First-principles data

Nd<sub>3</sub>Si<sub>6</sub>N<sub>11</sub> (P4bm) by DFT (r2SCAN) => elastic shear modulus 108 GPa, elastic modulus 265 GPa